DFT results

LaSeF (lanthanum fluoroselenide) (No. 187) by r²SCAN → mean Bader basin volume (La) 19.7 Å³, mean Bader basin volume (Se) 32.4 Å³, mean Bader basin volume (F) 12.2 Å³
B1 Mg1 O3 Rb1 (No. 198) by r²SCAN → mean Bader basin volume (Rb) 24.9 Å³, mean Bader basin volume (Mg) 4.9 Å³, mean Bader basin volume (B) 1.7 Å³, mean Bader basin volume (O) 17.1 Å³